DFT results

compound	symmetry	system	method	DOS within ~0.4 eV of EF [states/eV per atom]
hexagonal NbCo	P6_3/mmc	-	HSE06	0.809
Ti3Co5B2	P4/mbm	-	LDA	0.698
NiZnGa	P42/mmc	Fe substituting for Ni, 25% Fe	MS-PBEl	0.399
monoclinic HfSeTe	C2/m	As-for-Se substitution (As_Se), 1 in 12	rVV10	0.195